Formula, Symmetry, System, Method, Remark, Result
LiHg3, P63/mmc, "(0001) surface, 9.4 Å film", LDA, -, density of states within about 0.2 eV of the Fermi level 0.331 states/eV per atom
BiSb3STe5, No. 8, -, PBE+D3(BJ), -, mean spacing of the layers 6.198 Å
ZrHf3Te4SSe3, No. 8, -, r²SCAN+D3(BJ), -, density of states within about 0.4 eV of the Fermi level 0.118 states/eV per atom; energy of mixing from Hf3ZrS5Se3 and Hf3ZrTe5Se3 in the Cm structure 8.253 meV/atom
A15 Nb3Ge, -, -, PBE, "doubtful: the average over energy may be far from the value at the Fermi level itself, and can even change the other way", density of states within about 0.4 eV of the Fermi level 1.045 states/eV per atom
(010) WCoP surface, No. 62, film 7.5 angstroms in thickness, PBE, -, surface energy 2.50 J/m²
HfTiSr2O6, No. 87, -, RPBE, doubtful, hole mass (harmonic mean over directions) 2.048 m_e
AlAs, -, "slab model of the (110) surface, thickness of about 10 Å, with substitution of the outermost As by Sb", PBE, -, ionization potential 4.72 eV
AsI3, No. 148, -, PET-OMat-S+D3(BJ) (machine-learned potential), -, highest zone-centre vibration of the computed cell 199.1 cm⁻¹
TiW, Cmmm, "(010) surface, 6.8 Å film", PBEsol, -, density of states within about 0.2 eV of the Fermi level 1.544 states/eV per atom
ZnSiO3, C2/m, "neutral O interstitial, 30-atom cell", PBE0, doubtful, calculated widest gap near the Fermi level 2.922 eV
In2GeSiO7, No. 8, "Sb dopant on a Ge site (Sb_Ge), substitution level 1/4", PBEsol, -, lattice constant a 6.590 Å; lattice constant b 8.839 Å; lattice constant c 4.912 Å; mean distance from the doped site to its 4 nearest neighbours 1.926 Å; change in volume per atom 2.384 %
Nb2W2S7Se, P3m1, "neutral W-on-Nb antisite (next to 6 S), 36-atom cell", PBE+D3(BJ), -, mean outward shift of the defect site's first shell of neighbours -0.039 Å; largest shift of a host atom 0.041 Å
GaAsP2Se6, No. 146, "nanosheet, 2-layer", optB88-vdW, -, calculated smallest direct gap 0.999 eV
MoWNb2Se8, No. 25, "Br dopant on a Se site (Br_Se) (site 2 of 4), substitution level 1/16", rev-vdW-DF2, -, substitution energy -0.78 eV
BiSbTe3, P21/m, -, PBE+D3(BJ), -, volume 32.4 Å³ per atom
Bi2CuAgLi4, No. 160, -, LDA (VWN), -, density of states within about 0.4 eV of the Fermi level 0.083 states/eV per atom
InSbTe3, No. 160, "nanosheet, 3-layer", PBE+D3(BJ), -, cleavage energy 0.50 J/m²
layered CoLiO2, -, "neutral vacancy on the Li sublattice (V_Li), 28-site supercell, all Δμ = 0 relative to the elemental phases", PBE, -, formation energy 2.79 eV
W2S3Se, Cm, "sheet, 2 layers", HSE06@PBE, -, calculated smallest direct gap 1.927 eV
RuSe2, Pa-3, "(001) surface, 11.9 Å film", LDA, doubtful: it includes the strain energy of another functional's geometry, surface energy 1.34 J/m²
NiSi2P3, -, "slab model of the (010) surface, film thickness ~11 Å, plane indexed on the ordered lattice", PBEsol, -, work function 5.54 eV
Zn2SiO4, No. 122, "neutral vacancy on the Zn sublattice (V_Zn), 28-site supercell, all Δμ = 0 relative to the elemental phases", r2SCAN, doubtful: it includes the strain energy of another functional's geometry, formation energy 7.09 eV
(001) MoW2Si6 surface, No. 21, film 6.6 angstroms in thickness, PBEsol, -, mean distance to the nearest neighbour 2.514 Å; distance between the film's outermost nuclei 4.521 Å; shortest distance between two atoms 2.441 Å
SnGeSTe, R3m, "neutral Te vacancy, 28-atom cell, from the pure elements", LDA, doubtful: it includes the strain energy of another functional's geometry, formation energy 2.34 eV